DFT results

Compound & Space group & Functional & Result \\
\hline
Sc2AgAu2Zn3 & P-4m2 & r²SCAN & Sc 3d PDOS at EF (states/eV/Sc atom) 1.20; Ag 4d PDOS at EF (states/eV/Ag atom) 0.070; Au 5d PDOS at EF (states/eV/Au atom) 0.086; Zn 3d PDOS at EF (states/eV/Zn atom) 0.010 \\
Au4Ga4Sn3 & Immm & r²SCAN & distance between the nearest gold and gallium atoms 2.60 Å; distance between the nearest gold and tin atoms 2.94 Å; dNN(Sn–Sn) 3.04 Å \\